Calculated properties

Q: What does DFT-HSE06 give for CaSrF2 (calcium strontium fluoride) in R-3m?
A: The cell volume per atom is 22.8 A^3/atom.